Ge2Si≡Si• center near the interface of HfO2/SiO2 with Si0.75Ge0.25(001) coherently strained to Si, 0.6 Å into the Si0.75Ge0.25 from interface 4, the lower (001) face of Si0.75Ge0.25 against SiO2, total charge 0, reaction: Si-H + NH3 → Si-NH2 + H2; HISS (remark: one path at one site in one model; the bonds that change differ from those named; an end point may not be fully relaxed; the path dips below its end; not checked against measurements); product-state energy referenced to the isolated neutral passivated defect and gaseous NH3 0.92 eV